{"compound": "SiH3SiH2 adsorbed on Si-terminated TaSi2(10-12) precovered with 17.7 Ta per nm²", "system": "1.53 nm² cell", "method": "rev-vdW-DF2", "remark": "the surface itself rearranges; a bond is so stretched that an adsorbate may be little more than its pieces; the layer has a lower arrangement that the search missed", "shortest Si-Ta distance (adsorbate Si, surface Ta) [angstrom]": 2.56, "shortest H-Ta distance (adsorbate H, surface Ta) [angstrom]": 1.89, "longest intra-adsorbate Si-H bond length [angstrom]": 1.78}